an unsupported 6-cation-layer ZrO2 (101) slab cleaved from the tetragonal P42/nmc phase (Miller indices based on a 3.6 × 3.6 × 5.2 Å unit cell, unpassivated, 2 Gd_Zr + 1 V_O per 45 Å² cell, Gd in the first subsurface cation layer) was studied in r2SCAN+rVV10 (remark: not checked against measurements), where its mean effective coordination number of Gd equals 7.65, its mean bond length of Gd equals 2.342 Å, its mean Bader charge of Gd equals 2.13 e, its shortest distance from Gd to Gd equals 3.62 Å, its shortest distance from Gd to O vacancy equals 4.04 Å and its mean change in the bond vectors far from the dopants equals 0.03 Å.
a free-standing (101) film of 6 cation layers cut from tetragonal (P42/nmc) HfO2 (indexed on a 3.6 × 3.6 × 5.2 Å cell, bare, doped with 2 Gd for Hf and 1 O vacancy per 45 Å² cell, dopants in the middle layers) was studied in r2SCAN+rVV10 (remark: not checked against measurements; the doped film is only metastable), where its mean effective coordination number of Gd equals 7.35, its mean bond length of Gd equals 2.330 Å, its mean Bader charge of Gd equals 2.12 e, its shortest distance from Gd to Gd equals 3.53 Å, its shortest distance from Gd to O vacancy equals 4.06 Å and its mean change in the bond vectors far from the dopants equals 0.14 Å.